Simulation summary

Cu2In (P63/mmc) (on the lattice of Ag2In) was studied in DFT (PBEsol), where its average DOS within approximately ±0.2 eV of the Fermi level equals 0.288 states/eV per atom.

Within SevenNet-0 (machine-learned potential), cubic Bi1 Pt1 Te1 (P213, no. 198) (+1% biaxial strain in the (001) plane) is found to have an atomic volume of 25.9 A^3/atom.

half-Heusler YPdSb was studied in HSE06 hybrid DFT, where its theoretical Eg equals 0.47 eV.

Within DFT-LDA, Zr2Ga6C (Fm-3m) (remark: doubtful: it includes the strain energy of another functional's geometry) is found to have a formation energy from the elements of 0.07 eV per atom.

Within DFT (PBEsol), Mg2CdCaO4 (Cm) is found to have a mh* (harmonic average over directions) of 2.478 m_0, a GH of 28.54 GPa, an E_VRH of 78.23 GPa, a VRH Poisson's ratio of 0.371 and a polycrystalline longitudinal sound velocity of 6.002 km/s.

ScY2AlO6 (P-6m2) was studied in r2SCAN+rVV10, where its lowest zone-center optical phonon frequency (negative if imaginary) equals 105.5 cm-1.

Within rev-vdW-DF2, hexagonal B5 N6 Sc1 (P-62m, no. 189) (on the lattice of AlB5N6) is found to have a theoretical smallest valence-to-conduction band gap at the same k-point of 1.988 eV.

A sheet of Sn2PtSSe5 was studied in PBE0@PBE (remark: doubtful), where its E_vac − E_CBM equals 4.20 eV.